Q: What does SOGGA11 give for ordered HgTe0.75S0.25 (#215)?
A: The formation enthalpy is -0.2 eV atom⁻¹.

Q: What does r2SCAN+D3(BJ) give for Hg4OTe3 (#156)?
A: The formation enthalpy is -0.1 eV atom⁻¹.

Q: What does GGA-PBEsol give for HfZrTaNb5S12 (P1)?
A: The formation enthalpy is -1.2 eV atom⁻¹.

Q: What does GGA-PBEsol give for ZnIn4P4S (#160)?
A: The formation enthalpy is -0.3 eV atom⁻¹.